Calculated properties

tetragonal KLaNb2O6 (P4/mmm); SevenNet-l3i5 (machine-learned potential) (remark: without LO-TO splitting); highest optical phonon frequency at Γ 629 cm-1